Simulation summary

glassy InGaZnO4, O atom (bonded to 2 In, 1 Ga and 1 Zn; to 3 In and 1 Zn without the defect; 3.08 Å from the defect) at interstitial H (charge -1; as a hydroxyl; nearest metals Zn at 2.4 Å, Ga at 2.7 Å, In at 2.8 Å, In at 2.9 Å and Zn at 3.3 Å); r2SCAN (remark: not checked against measurements; a learned potential made the glass; metals trap two of the electrons, and in HSE06 such forms are almost never as stable as charge +1; includes a lasting rearrangement of the glass; without the cell's charged background, about 0.2 eV higher per unit of positive charge; with the core hole its sign may differ); ΔEB(O 1s, initial state) with respect to the pristine-film O average: -0.60 eV; initial-state O 1s core-level binding energy shift relative to the same atom in the defect-free structure: -0.41 eV
amorphous InGaZnO_x (In/Ga/Zn molar ratio 4/2/3), O atom (bonded to 1 In and 3 Zn; 2.95 Å from the defect) at an O vacancy (charge +2; the missing O was bonded to 1 In, 1 Ga and 1 Zn; nearest metals Zn at 2.2 Å, In at 2.2 Å, Ga at 2.3 Å, Zn at 3.3 Å and In at 3.4 Å); r2SCAN (remark: not checked against measurements; a learned potential made the glass; without the cell's charged background, about 0.2 eV higher per unit of positive charge; with the core hole its sign may differ); ΔEB(O 1s, initial state) with respect to the pristine-film O average: -0.13 eV; initial-state O 1s core-level binding energy shift relative to the same atom in the defect-free structure: 0.02 eV
amorphous In-Zn mixed oxide with a molar In-to-Zn ratio of 1:3, O atom (bonded to 1 In and 3 Zn; 2.75 Å from the defect) at an O vacancy holding two H (charge 0; as two H on metals; the missing O was bonded to 1 In and 3 Zn; nearest metals Zn at 1.9 Å, Zn at 2.1 Å, Zn at 2.2 Å, In at 2.3 Å and Zn at 3.0 Å); r2SCAN (remark: not checked against measurements; a learned potential made the glass; with the core hole its sign may differ); ΔEB(O 1s, initial state) with respect to the pristine-film O average: -0.17 eV; initial-state O 1s core-level binding energy shift relative to the same atom in the defect-free structure: -0.18 eV
amorphous InGaZnO_x (In/Ga/Zn molar ratio 1/3/6), O atom (bonded to 1 Ga and 2 Zn; 2.96 Å from the defect) at an O vacancy holding one H (charge +1; as H on metal; the missing O was bonded to 1 Ga and 3 Zn; nearest metals Zn at 1.7 Å, Zn at 1.9 Å, Zn at 2.2 Å, Ga at 2.9 Å and Zn at 2.9 Å); r2SCAN (remark: not checked against measurements; a learned potential made the glass; without the cell's charged background, about 0.2 eV higher per unit of positive charge; with the core hole its sign may differ); ΔEB(O 1s, initial state) with respect to the pristine-film O average: -0.09 eV; initial-state O 1s core-level binding energy shift relative to the same atom in the defect-free structure: -0.01 eV
amorphous InGaZnO_x (In/Ga/Zn molar ratio 1/4/1), O atom (neighbours Ga at 1.79 Å (which has 4 O), Zn at 2.02 Å (4 O), In at 2.14 Å (5 O); H at 2.22 Å; 2.22 Å from the defect) at interstitial H (charge -1; as H on metal; nearest metals Ga at 1.5 Å, Zn at 1.7 Å, Ga at 2.9 Å, Ga at 3.3 Å and Ga at 3.4 Å); r2SCAN (remark: not checked against measurements; a learned potential made the glass; usually not the lowest form at this charge; without the cell's charged background, about 0.2 eV higher per unit of positive charge; with the core hole its sign may differ); ΔEB(O 1s, initial state) with respect to the pristine-film O average: -0.69 eV; initial-state O 1s core-level binding energy shift relative to the same atom in the defect-free structure: -0.38 eV
glassy Ga2O3, O atom (bonded to 3 Ga; 2.99 Å from the defect) at an O vacancy holding one H (charge +1; as H on metal; the missing O was bonded to 3 Ga; nearest metals Ga at 1.8 Å, Ga at 1.8 Å, Ga at 2.6 Å, Ga at 3.1 Å and Ga at 3.4 Å); r2SCAN (remark: not checked against measurements; a learned potential made the glass; without the cell's charged background, about 0.2 eV higher per unit of positive charge; with the core hole its sign may differ); ΔEB(O 1s, initial state) with respect to the pristine-film O average: 0.29 eV; initial-state O 1s core-level binding energy shift relative to the same atom in the defect-free structure: 0.15 eV
amorphous InGaZnO_x (In/Ga/Zn molar ratio 5/1/3), O atom (bonded to 2 In and 1 Ga; 2.68 Å from the defect) at an O vacancy holding one H (charge +1; as H on metal; the missing O was bonded to 3 In and 1 Ga; nearest metals Ga at 1.8 Å, In at 2.2 Å, In at 2.3 Å, In at 2.3 Å and In at 3.4 Å); r2SCAN (remark: not checked against measurements; a learned potential made the glass; without the cell's charged background, about 0.2 eV higher per unit of positive charge; with the core hole its sign may differ); ΔEB(O 1s, initial state) with respect to the pristine-film O average: -0.33 eV; initial-state O 1s core-level binding energy shift relative to the same atom in the defect-free structure: -0.04 eV
amorphous In-Ga-Zn oxide (In:Ga:Zn = 2:1:2), O atom (bonded to 3 In; 3.74 Å from the defect) at an O vacancy (charge +2; the missing O was bonded to 2 In and 2 Zn; nearest metals Zn at 1.8 Å, In at 2.3 Å, Zn at 2.9 Å, In at 2.9 Å and Zn at 3.2 Å); r2SCAN (remark: not checked against measurements; a learned potential made the glass; without the cell's charged background, about 0.2 eV higher per unit of positive charge; with the core hole its sign may differ); ΔEB(O 1s, initial state) with respect to the pristine-film O average: -0.46 eV; initial-state O 1s core-level binding energy shift relative to the same atom in the defect-free structure: 0.00 eV